DFT results

a-InGaZnO$_{4}$ (low density, 5.53 g/cc), In atom (neighbours O at 2.01, 2.11, 2.17, 2.19 and 2.20 Å; nearest metal In at 3.13 Å; 2.55 Å from the defect) at interstitial H (charge +1; as a hydroxyl; nearest metals In at 2.5 Å, Zn at 2.6 Å, In at 2.6 Å, Zn at 2.7 Å and Ga at 2.9 Å) by r²SCAN ΔSCF (remark: not checked against measurements; a learned potential made the glass; includes a lasting rearrangement of the glass; without the cell's charged background, about 0.2 eV higher per unit of positive charge) → core-electron binding energy shift ΔCEBE of In 3d from the In mean in the defect-free film 0.23 eV